DFT results

At the PBEsol level, hexagonal GaBaGe [P-6m2, No. 187] (remark: doubtful: the cell and its end members may not have kept one structure) shows a mixing enthalpy with respect to P6/mmm BaGa2 and P6/mmm BaGe2 of -72.28 meV atom⁻¹.
According to vdW-DF-C09, Ba4GaGe7 [P-6m2] (remark: doubtful: it includes the strain energy of another functional's geometry) has a mixing enthalpy with respect to P6/mmm BaGa2 and P6/mmm BaGe2 of -7.456 meV atom⁻¹.